We ran EAM (force field) on the PtAu (110) surface (P4/mmm, #123) (9.9 Å film) and found that its surface energy is 0.85 J/m2.
We ran GGA-PBE on the C14 Co2Ta (10-10) surface (12.4 Å film) and found that its work function is 4.30 eV.
We ran B3LYP on GeSi2N4 (Cc, #9) and found that its calculated band gap is 5.42 eV.
We ran GGA-PBE on the Al2InSb3 (010) surface (Imm2, #44) (13.5 Å film) and found that its electron affinity is 4.03 eV.
We ran GGA-PBE on the rock-salt columbium carbide (001) surface (Fm-3m, #225) (11.2 Å film) and found that its mean distance to the nearest neighbour is 2.186 Å, its distance between the film's outermost nuclei is 9.066 Å and its shortest distance between two atoms is 2.102 Å.
When the NaCl-type ytterbium(II) telluride (001) surface (15.6 Å film) is calculated with r²SCAN, the mean distance to the nearest neighbour is 3.099 Å, the distance between the film's outermost nuclei is 12.77 Å and the shortest distance between two atoms is 3.043 Å.
When a substitutional Y impurity at the Zr site in ordered Zr0.5Hf0.5O2 (P-4m2, #115) (25% Y) is calculated with GGA-PBEsol, the calculated widest gap near the Fermi level is 4.302 eV and the calculated gap between filled and empty levels is 0.000 eV.
We ran HSE06@PBE on the (111) surface of cubic SrF2 (Fm-3m) (16.9 Å film) and found that its ionization energy is 9.49 eV. Measurements on SrF2 (Fm-3m) find an ionisation energy of 10.96 eV (printed as work function, counted from valence band top).
We ran GGA-PBE on the (010) surface of GaAl2As3 (Imm2) (18.3 Å film) and found that its electron affinity is 4.15 eV.
We ran rev-vdW-DF2 on TiZrSrBaO6 (Pm, #6) and found that its hole mass (harmonic mean over directions) is 1.376 m_e.
When a substitutional S impurity at the Cl site in a sheet of LuYCl6 (1 in 24) is calculated with HSE03, the electron affinity is 5.94 eV.
When AgKLi2F4 (I-4, #82) is calculated with r²SCAN (remark: doubtful: it includes the strain energy of another functional's geometry), the energy of mixing from LiAgF2 and LiKF2 in the I-42d structure is 3.001 meV/atom.
We ran PBE+D3(BJ) on an isolated sheet of 1T'-molybdenum(IV) telluride (1 layer) and found that its cleavage energy is 0.59 J/m2.
We ran GGA-PBEsol on a substitutional B impurity at the C site (next to 3 Nb and 3 Ta) in NbTa2Hf2C5 (R-3m, #166) (20% B) and found that its density of states within about 0.4 eV of the Fermi level is 0.279 states/eV per atom.
When an isolated sheet of GaInSeTe (Cm, #8) (3 layers) is calculated with DFT-LDA, the cleavage energy is 0.34 J/m2.
We ran r²SCAN+rVV10 on ZrWTi2C4 (R-3m) and found that its calculated band gap is 0.00 eV.
We ran rVV10 on a substitutional In impurity at the Ge site in Sc2Ge2Te5 (P-3m1, #164) (1 in 8) and found that its lattice constant a is 4.239 Å, its lattice constant c is 17.32 Å, its mean distance from the doped site to its 6 nearest neighbours is 3.127 Å and its change in volume per atom is 0.656 %.
When the neutral O vacancy (2-fold site) in Ga3PO7 (R3m, #160) (33-atom cell) is calculated with HSE06@PBE, the calculated widest gap near the Fermi level is 4.109 eV and the calculated gap between filled and empty levels is 4.109 eV.
We ran DFT-LDA on the (001) surface of AgCuF4 (P21/c) (5.3 Å film) (remark: doubtful: the gap is so narrow that the bands may be crossed or inverted) and found that its calculated band gap is 0.03 eV.
When the (11-20) surface of Al5PAs3Sb (R3m) (4.1 Å film) is calculated with DFT-LDA (remark: doubtful: it includes the strain energy of another functional's geometry), the surface energy is 0.69 J/m2.
When the BiLiMg (110) surface (F-43m, #216) (7.0 Å film) is calculated with PET-OMat-S (machine-learned potential) (remark: doubtful: the cells may differ in a second way, such as a distortion that only some of them made, so their differences needn't come from the stated change), the surface energy is 0.41 J/m2.
We ran r²SCAN+D3(BJ) on an isolated sheet of BiSbSeTe2 (P2/m, #10) (1 layer) and found that its mean distance to the nearest neighbour is 2.995 Å, its height between the outermost atoms is 7.188 Å, its lattice constant a is 4.234 Å and its lattice constant b is 7.350 Å.
We ran HSE06@PBE on the (010) surface plane of caesium lead bromide (CsPbBr3) (Pnma, #62) (4.5 Å film) and found that its calculated smallest direct gap is 4.056 eV.
We ran r²SCAN on SnVO4 (I4_1md, #109) (remark: doubtful: it includes the strain energy of another functional's geometry) and found that its formation energy is -2.24 eV/atom.
When ordered ThSe1.5S1.5 (Pm, #6) is calculated with rVV10, the volume is 28.1 Å³/atom.
We ran r²SCAN on an isolated sheet of TiHfAs2Br2 (Pm, #6) (2 layers) (remark: doubtful) and found that its ionization energy is 4.40 eV.
We ran r²SCAN+D3(BJ) on Ta substituting for Nb (site 1 of 2) in monoclinic NbTe2 (C2/m) (1 in 9) and found that its density of states within about 0.4 eV of the Fermi level is 0.394 states/eV per atom.
We ran PET-OMat-S (machine-learned potential) on CoFeB2 (Pmn2_1, #31) and found that its shear modulus (Hill average) is 139.4 GPa and its Young's modulus (Hill average) is 358.0 GPa.
We ran MACE-MPA-0 (machine-learned potential) on the TiVO4 (100) surface (Cmmm, #65) (13.0 Å film) and found that its surface energy is 0.24 J/m2.
We ran GGA-PBEsol on a sheet of SnGeS2Te2 and found that its lattice constant a is 3.629 Å, its lattice constant b is 6.153 Å, its mean distance to the nearest neighbour is 2.636 Å, its height between the outermost atoms is 3.798 Å and its mean distance from Te to its 3 nearest neighbours is 3.053 Å.
We ran WC on the SnTiSr2O6 (100) surface (I4/m, #87) (8.5 Å film) and found that its ionization energy is 5.95 eV.
When the neutral Si vacancy in VZrSi (P4/nmm, #129) (24-atom cell) is calculated with GGA-PBE, the mean outward shift of the defect site's first shell of neighbours is -0.010 Å and the largest shift of a host atom is 0.024 Å.